{"compound": "gas-phase reaction MoCl4(NCMe)2 → MoCl3(NCMe)2 + Cl", "system": "NCMe: acetonitrile", "method": "a collision-limit estimate on CCSD(T)//PBE0-D3(BJ)", "remark": "not checked against measurements; a ground state's spin is unsure", "log10 of the upper limit to the high-pressure-limit rate constant (s⁻¹) at 200 °C": -12.4, "log10 of the upper limit to the high-pressure-limit rate constant (s⁻¹) at 300 °C": -7.2, "log10 of the upper limit to the high-pressure-limit rate constant (s⁻¹) at 400 °C": -3.6}
{"compound": "[Ge(C6H4NO2)(OH)4]- (solvent: water)", "system": "octahedral, singlet, ligand bound by 1 carboxyl O and 1 ring N; ligand, in any protonation state: picolinate", "method": "ωB97M-V/SMD//B3LYP-D4 with no outer waters", "Ge–O(carboxyl) Wiberg bond index": 0.37, "Wiberg index of the bond between germanium and the ligand's endocyclic nitrogen": 0.37, "WBI_min(Ge–OH)": 0.61, "max. WBI(Ge–OH)": 0.62}
{"compound": "cubic AlOs", "space_group": "Pm-3m", "system": "Co_Os, rich limits from the elemental reference phases or the onset of spontaneous vacancy formation, neglecting secondary compound phases", "method": "DFT (r2SCAN)", "remark": "not checked against measurements", "heat of solution of bulk cobalt at the Os-rich limit [eV]": 0.00, "heat of solution of bulk cobalt at the Al-rich limit [eV]": -0.89}
{"compound": "monoclinic HfO2", "space_group": "P21/c", "system": "Os on Hf's site, charge +1, spin 3/2, about C1 symmetry, nucleus: Hf with 7 O at 2.04 to 2.21 Å, 3.19 Å from the atom with the most spin", "method": "PBEsol on HSE06 geometries", "Voronoi spin population of the atom [electrons]": 0.006}
{"compound": "F–Si(100)(2×1) with one Si–F bond per dimer atom", "system": "C atom (in C6H16NSi; bonded to 3 H and C; one of 4 alike) of reacted SiH3(NiPr2) (split into C6H16FNSi (with F from the slab, with no bond to the surface) and H (on Si)), surface coverage 0.85 nm⁻²", "method": "r²SCAN on r²SCAN+rVV10 geometries", "remark": "other products may be lower", "atoms-in-molecules (AIM) charge on C in the ground state [e]": 0.05, "final-state partial charge on C from Bader analysis, including the charge of the core hole [e]": -1.13, "increase in the adsorbate's Bader electron population with the core hole (an overestimate of the charge transfer)": 0.06, "range of initial-state C 1s core-level shifts among like atoms (max − min) [eV]": 0.11}
{"compound": "(101) surface of α-cristobalite SiO2 with 4.9 Q³ silanols/nm²", "system": "band of the O-H stretch of OH bonded to Al (2 modes per cell) at the reacting site before the step Al-O-H* + HfCl4 → Al-O-HfCl3* + HCl (earlier: AlMe3 monomer binds at O-H and loses Me as CH4, then H2O replaces the grafted group's Me with OH, releasing CH4 (twice)), cell area 1.6 nm²", "method": "DFT (PBEsol)", "remark": "not checked against measurements; rough, from few k-points", "IR intensity per cell summed over both in-plane directions [km/mol]": 66}
{"compound": "restructured amorphous Si3N4 with fluorine and NH", "system": "one impact of a neutral 25 eV He atom, θ = 0°, impact point 0.1 Å from the uppermost Si atom, impact parameter 0.69 Å to an F at +0.6 Å and 0.10 Å to an Si at −0.8 Å relative to the top, Ts = 0 K", "method": "RPBE on r²SCAN geometries", "remark": "not checked against measurements; one trajectory, not a mean; a learned potential made the glass", "permanent energy change of the relaxed substrate and any sputtered or scattered species at rest, referenced to the unbombarded substrate and free projectile [eV]": 2.50}
{"compound": "loss of one F atom from adsorbed AlCl2F to the surface, forming AlCl2* and F*, on Al-terminated Ni2Al3(10-11)", "method": "rev-vdW-DF2", "remark": "this method missed its lab check", "ETS − EIS, with the adsorbed reactant as initial state [eV]": 0.59, "ETS relative to the gas-phase reactant [eV]": -1.98}
{"compound": "monoclinic Ga2O3", "system": "(V_O + C_O) complex, first O site 3-coordinate by Ga, mean 1.91 Å, second O site 4-coordinate by Ga, mean 2.01 Å, spin-only moments 0 μB (charge 0) and 1 μB (charge -1)", "method": "hybrid DFT (HSE06)", "remark": "one charge is never the lowest (negative U); one vibration describes it poorly; such values missed their lab check", "electron–phonon coupling strength (Huang–Rhys factor) in charge state 0, from the geometry of charge state -1": 83, "effective vibrational energy ħΩ of the charge 0 state along the 0/-1 configuration coordinate [meV]": 18, "effective vibrational energy ħΩ of the charge -1 state along the 0/-1 configuration coordinate [meV]": 23}
{"compound": "V_O+H near the SiO2/4H-SiC polar-face interfaces", "system": "3.1 Å into a-SiO2 from interface 1 (a-SiO2 on Si-face (0001) 4H-SiC)", "method": "hybrid DFT (HSE06)", "remark": "one site in one model; the passivant doesn't stay bonded at the defect; this method missed its lab check", "isotropic 29Si hyperfine splitting constant of the atom bearing the most spin density, in the +2 charge state [MHz]": -1177.2}
{"compound": "a Ga vacancy near the interface of pseudomorphic Al0.25Ga0.75N on GaN(0001)", "system": "6.1 Å into the Al0.25Ga0.75N from interface 2, the N face, (000-1), of GaN against Al0.25Ga0.75N, at a site bonded to 4 N", "method": "HISS", "remark": "one site in one model; a metastable level in HSE06; the defect moves or rebonds away from this site; includes a wider rearrangement of the stack; a broken-symmetry spin state; the same calculation in HSE06 missed its lab check", "Fermi level position above the GaN VBM where the stable charge state changes between +2 and +1 [eV]": 0.26}
{"compound": "CCHCHCHCO adsorbed on Ir(100)", "method": "optB88-vdW//rev-vdW-DF2", "remark": "the same calculation in rev-vdW-DF2 missed its lab check", "formation energy E_f with respect to gaseous CH4, H2O and H2 [eV]": 4.78}
{"compound": "cubic BP", "space_group": "F-43m", "system": "N_P substitutional defect at a 30° Shockley partial with B core, Burgers vector 1/6⟨112⟩, line along ⟨110⟩, glide plane (111), core structure: glide set, with its core atoms paired along the line, one defect per 12.8 Å of line", "method": "DFT (r2SCAN)", "shortest interatomic distance to N at the core in charge state 0 [Å]": 1.64, "Loewdin partial charge of the nitrogen atom at the dislocation core, for overall defect charge 0 [e]": -0.28, "separation between the most favourable binding site and the centre of the dislocation core in charge state 0 [Å]": 5.2, "excess Voronoi cell volume in the defect-free core at its preferred segregation site (charge state 0) [%]": -3.7}
{"compound": "RuAl(110) slab with Al/Ru termination carrying adsorbed Al(N(CH3)2)Cl2", "method": "RPBE//rev-vdW-DF2", "remark": "the same calculation in rev-vdW-DF2 missed its lab check", "adsorption energy, with more negative values meaning stronger binding [eV]": -1.09, "energy of formation from Al(s), CH4(g), NH3(g), HCl(g) and H2(g) [eV]": -1.07}
{"compound": "C-on-Si substitution at the tetragonal-MoSi2(110)/Ti(0001) coincidence interface", "system": "solute coverage 1 atom per 0.71 nm², 4:9 coincidence cell, 0.1° rotation, Ti strained 2.8% and 2.5%", "method": "DFT (PBEsol)", "remark": "the same calculation in r2SCAN missed its lab check; an idealized interface, with no sites tried inside the Ti; a lower structure may exist; a lower, rearranged form isn't counted; the conductor would break within itself first", "change in ideal work of separation per segregant atom, Rice-Wang thermodynamic model, segregant on the Ti fracture surface (negative if embrittling) [eV]": -1.02}
{"compound": "vacancy-compensated Be-doped Pca2₁ Hf0.5Zr0.5O2, Be on 3.12% of cation sites and vacancies on 1.56% of O sites", "system": "-2% biaxial strain relative to the polar phase's (111) plane, lowest-energy orientation for this phase, one Zr16Hf15BeO63 SQS cell", "method": "r²SCAN+rVV10", "effective number of nearest neighbors of O": 3.3, "mean bond distance of O to its bonded neighbours [Å]": 2.103}
{"compound": "Cl on O's site in amorphous In-Ga oxide (In:Ga = 3:1)", "system": "at an O site originally bonded to In at 2.15 Å, In at 2.16 Å, In at 2.17 Å, In at 2.21 Å", "method": "DFT (r2SCAN)", "remark": "a learned potential made the glass; not checked against measurements; one site in one model; includes a lasting rearrangement of the glass", "Fermi level, counted upwards from the conduction band minimum, at which the ion takes two electrons and parts into a neutral O vacancy and a distant ion (charge +1) [eV]": 1.34}
{"compound": "alpha-Al2O3", "system": "(Cu_i + C_O) complex, charge +1, spin 1, about C1 symmetry, nucleus: O with 4 Al at 1.84 to 2.03 Å, 2.58 Å from the atom with the most spin", "method": "r²SCAN on HSE06 geometries", "remark": "in a test radical the isotropic part was over 25% off the all-electron value", "isotropic hyperfine parameter a for ¹⁷O [MHz]": -17.4, "uniaxial hyperfine constant b of the oxygen-17 nucleus (A∥ = a + 2b) [MHz]": -4.60}
{"compound": "orthorhombic Si2CN4", "space_group": "Aea2", "system": "Ni_Si", "method": "hybrid DFT (HSE06)", "remark": "a further charge may be stable; this method missed its lab check", "q_max (stable charge states) [e]": 1, "minimum stable charge q_min [e]": -2}
{"compound": "a (001) superlattice of perovskite SrTiO3 and SrZrO3", "system": "2 and 2 cation planes in turn, stress-free, space group Pmc21, pseudocubic axes a ≤ b, single domain at 0 K and fixed strain", "method": "r²SCAN+rVV10 with PBEsol's Born charges and ε∞", "remark": "this method missed its lab check; the cell is polar, so this may be a frozen ferroelectric's response; omits the quantum motion that keeps real SrTiO3 non-polar", "Tr(ε_static)/3": 40.5, "static εr normal to the layers": 49.8, "εs along a": 35.8, "b-axis static k value": 35.8, "total (ionic + electronic) dielectric constant in the c direction": 49.8}
{"compound": "gaseous RuH3(O)F", "method": "ωB97X-D3(BJ)", "remark": "a species has a lower, rearranged form", "μ [D]": 2.28}
{"compound": "4H-SiC", "space_group": "P63mc", "system": "interstitial Au, 4H polytype, charge -1, on the Si site with 4 C at 1.88 to 1.89 Å, atom: Au with 4 C at 2.05 to 2.49 Å and 1 Si at 2.27 Å, part of the defect", "method": "PBEsol ΔSCF on r²SCAN geometries", "remark": "such values missed their lab check, which had only other elements; the frozen core may make Au's shifts too large", "Au 4f BE shift referenced to the gold-on-silicon defect with charge -3 [eV]": 1.98}
{"compound": "an extra W atom in fluorosilicate glass (SiOF) with 7% F", "system": "mean over cells' lowest sites", "method": "r²SCAN+rVV10 on r²SCAN geometries", "remark": "not checked against measurements; the glass is a bond-switching model", "ε(+2/+3) − Ev [eV]": 0.46, "ε(+1/+2) − Ev [eV]": 2.24, "ε(0/+1) − Ev [eV]": 3.20}
{"compound": "reactant complex of the gas-phase ligand exchange Ru(CH3)Cp(CO)2 + AlCl3 → RuCpCl(CO)2 + Al(CH3)Cl2", "system": "singlet state", "method": "ωB97M-V//ωB97X-D3(BJ)", "remark": "not checked against measurements", "enthalpy change from the free reactants at 298 K [kJ mol⁻¹]": -62.7}
{"compound": "Si3H8* → SiH3SiH2* + SiH3* step on Si-terminated tetragonal-phase WSi2(112) at an Br pre-coverage of 6.4 nm⁻²", "system": "surface cell area 1.24 nm²", "method": "r²SCAN+rVV10//rev-vdW-DF2", "remark": "the same calculation in rev-vdW-DF2 missed its lab check on clean surfaces' barriers; the layer has a lower arrangement that the search missed; the surface itself rearranges; the layer rearranges into a higher form than its reference, and a lower one may exist; DFT didn't follow the whole path", "ETS relative to the gas-phase reactant [eV]": 1.24, "ΔΔE_TS (covered − clean, each vs. gas phase) [eV]": 1.33}
{"compound": "GaN(0001) with 5.7 × 10¹⁴ HF/cm² adsorbed on an initial termination of 75% Ga–OH and 25% Ga–H2O", "system": "reaction HF(g) → HF(surface, split or whole), 1.05 nm² surface cell", "method": "r²SCAN+rVV10", "remark": "not checked against measurements; a rebuilt layer, which a real surface needn't reach; the polar slab has an unscreened field; the starting surface has a lower form", "average reaction energy from zero to this coverage [eV]": -1.33, "ΔEr averaged over the coverage interval starting at 3.8 nm⁻² and ending at this coverage [eV]": -0.92}
{"compound": "bare W(100) surface", "system": "one impact of a neutral 25 eV He atom, normal incidence, impact line 1.16 Å from one top W atom and 1.63 Å from another top W atom, slab at 0 K", "method": "r²SCAN molecular dynamics", "remark": "one trajectory, not a mean", "He projectile depth at deepest penetration (from the topmost host atom, positive downward) [Å]": 8.50, "r_min(projectile–W) over the trajectory [Å]": 1.04, "maximum W recoil energy in the slab [eV]": 1.71}
{"compound": "amorphous indium zinc oxide with an atomic In:Zn ratio of 1:5", "system": "O atom (bonded to 2 In and 2 Zn; 3.91 Å from the defect) at an O vacancy (charge +2; the missing O was bonded to 4 Zn; nearest metals Zn at 2.0 Å, Zn at 2.1 Å, Zn at 2.3 Å, Zn at 2.5 Å and Zn at 3.3 Å)", "method": "DFT (r2SCAN)", "remark": "not checked against measurements; a learned potential made the glass; includes a lasting rearrangement of the glass; without the cell's charged background, about 0.2 eV higher per unit of positive charge; with the core hole its sign may differ", "initial-state chemical shift of the O 1s binding energy from its mean in the defect-free film [eV]": 0.11, "defect-induced initial-state shift in the O 1s binding energy of the same atom [eV]": -0.55}
{"compound": "amorphous Ga-Zn oxide (Ga:Zn = 2:1)", "system": "O vacancy holding one H (charge -1; with two electrons trapped on metals)", "method": "DFT (r2SCAN)", "remark": "not checked against measurements; a learned potential made the glass; with the core hole its sign may differ; some sites may ionize in a larger cell; some sites include a lasting rearrangement of the glass", "site-to-site 1σ variation in the initial-state O 1s CLS for 26 sites, each an average over O within 4 Å of the defect, relative to the same atoms without the defect [eV]": 0.11}
{"compound": "luzonite-type AlGa3As4", "system": "Ni_Al, chemically ordered alloy", "method": "hybrid DFT (HSE06)", "remark": "less sure for a partly filled d or f shell; this method missed its lab check", "acceptor ionization energy (-1/0) [eV]": 0.24, "Ec − ε(-1/0) [eV]": 1.43}
{"compound": "CuAu-type GaInAs2", "system": "Br_i migration, an ordered alloy, path: the lowest for long-range travel within one plane, charge +1", "method": "hybrid DFT (HSE06)", "remark": "not checked against measurements", "migration barrier [eV]": 1.22}
{"compound": "SiBr3N(CH3)2* dissociation to N(CH3)2* and SiBr3* on the Si termination of ZrSi2(021) (c < a < b setting)", "method": "optB88-vdW//rev-vdW-DF2", "remark": "the same calculation in rev-vdW-DF2 missed its lab check; only an estimate, as no saddle converged", "ETS − EIS, with the adsorbed reactant as initial state [eV]": 1.10, "ETS relative to the gas-phase reactant [eV]": 0.19}